First-principles data

Within r²SCAN, monoclinic cadmium metasilicate [C2/c] is found to have a hole mass (at 12° from the normal to the ab plane) of 2.7 m_e, a hole mass (at 12° from a) of 4.5 m_e and a hole mass (along b) of 5.2 m_e.